Computed values

Within r2SCAN+rVV10, the (103) surface of gallium antimonide (GaSb) (P4/nmm) is found to have a work function of 4.58 eV. In the lab, GaSb (zincblende, F-43m) shows a work function of 4.76 eV.